DFT results

Formula, Symmetry, System, Method, ¹⁷O quadrupolar coupling constant C_Q [MHz], Spin density integrated over the atom's Voronoi cell [electrons]
α-quartz SiO2, P3221, "Zn on Si's site, charge -1, spin 1/2, about C2 symmetry, nucleus: O with 2 Si at 1.61 to 1.62 Å, 2.69 Å from the atom with the most spin, mean of 2 alike", r2SCAN on HSE06 geometries, -5.13, 0.008